Simulation summary

According to HSE06 hybrid DFT, KNH2 (space group P21/m) has a theoretical smallest direct gap of 3.56 eV.